According to HSE06-D3(BJ)//r2SCAN+rVV10 with a CCSD(T) cluster correction, the etch step (*N)2(*NH)SnF + HF(g) + H2O(g) → (*N)2SnF2···*NH2 + H2O(g) (HF adding across the Sn-N back bond (to *NH), with H2O as the proton's relay; Sn in place of the reacting Si atom) on (0001) surface of β-Si3N4 terminated by NH2 (6.0 nm⁻²) and NH (6.0 nm⁻²) (cell area 1.50 nm²) (remark: not checked against measurements) has a coadsorption energy E_coads of both reactant molecules (negative = bound) of -1.36 eV.

According to r2SCAN+rVV10, the etch step (*O)3SiF + HF(g) + NH3(g) → (*O)2SiF2 + *OH + NH3(g) (HF breaking the Si-O back bond, with NH3 as the proton's relay) on α-cristobalite SiO2(101) surface with 4.9 NH2 groups per nm² (cell area 1.63 nm²) (remark: not checked against measurements; the surface is metastable, as it has a lower form) has a coadsorption energy E_coads of both reactant molecules (negative = bound) of -1.27 eV, a reaction energy ΔEr (free reactants → free products) of -0.03 eV, a ΔE_rxn (separated reactants → separated products, best site found) of -0.51 eV and an energy of reaction from infinitely separated reactants to surface-bound products prior to desorption of -0.48 eV.